First-principles data

Q: What does LDA give for Pd2AuAgSn4 (P-3m1)?
A: The density of states within about 0.2 eV of the Fermi level is 0.380 states/eV per atom.

Task: estimate the r2SCAN result for the (001) surface of BaAuGa (P213) (13.8 Å film).
Answer: mean distance to the nearest neighbour 2.765 Å, distance between the film's outermost nuclei 12.17 Å and shortest distance between two atoms 2.493 Å

Task: estimate the PBEsol+SOC result for a neutral Mn-on-Se antisite in MnNiSe2O8 (P-3m1) (36-atom cell) (remark: not the ground state; doubtful: the moment doesn't fit the electron count, so bands are partly filled on this k-mesh).
Answer: net spin moment of the cell 20.86 μB, largest spin moment on one atom 4.457 μB and largest orbital moment on one atom, in size 0.188 μB

Task: estimate the PBEsol+DMFT result for Co4SiGe (Pmn21).
Answer: largest lasting moment of a d shell in the paramagnet 0.306 μB, largest instantaneous moment of a d shell 1.418 μB and mass enhancement of the quasiparticles 1.579

Task: estimate the HSEsol result for a neutral vacancy on the C sublattice in a sheet of CoC4N2H4Cl2 (26-atom cell) (remark: doubtful).
Answer: electron affinity 4.13 eV

Q: What does HSE06 give for a neutral Sn vacancy (site 3 of 3) in Sr2MgGa3Sn4 (C222) (30-atom cell, from the pure elements) (remark: doubtful: it includes the strain energy of another functional's geometry)?
A: The formation energy is 0.63 eV.

Task: estimate the TM result for a Hf-on-Sc substitution (next to 10 In and 2 Sc) in Sc3In7 (P-1) (1 in 9).
Answer: density of states within about 0.4 eV of the Fermi level 0.505 states/eV per atom

Q: What does WC give for a Ru-on-W substitution in WAl5 (P6322) (1 in 6)?
A: The density of states within about 0.4 eV of the Fermi level is 0.226 states/eV per atom.

Task: estimate the PET-OMAD-S (machine-learned potential) result for TiV5W6 (Immm).
Answer: lowest optical phonon at the zone centre (negative if imaginary) 111.0 cm⁻¹

Q: What does LDA give for the (110) surface of Sc6S5 (C2/m) (5.2 Å film)?
A: The work function is 3.04 eV.

Task: estimate the r2SCAN+D3(BJ)-ATM result for a neutral Ag vacancy (next to 9 Ag and 3 In) in Au3Ag5In4 (P3m1) (48-atom cell).
Answer: density of states within about 0.4 eV of the Fermi level 0.282 states/eV per atom

Q: What does optB88-vdW give for the (110) surface of NbRu5Si4 (P4/mmm) (6.2 Å film) (remark: doubtful: it includes the strain energy of another functional's geometry)?
A: The surface energy is 1.97 J/m2.

Task: estimate the SevenNet-l3i5 (machine-learned potential) result for the (0001) surface of Sc4IrNi2 (R-3m) (7.2 Å film).
Answer: surface energy 0.65 J/m2

Q: What does r2SCAN+D3(BJ) give for neutral antisite Na on the Tl sublattice in Fr2NaTlCl6 (Fm-3m) (40-atom cell)?
A: The computed widest gap near the Fermi level is 3.133 eV.

Task: estimate the OFR2 result for the (10-10) surface of Pd6Sn2Si (P-62m) (6.0 Å film).
Answer: work function 4.53 eV

Q: What does PBEsol give for Sc8AsP3Se4 (R-3m)?
A: The volume is 19.1 Å³/atom.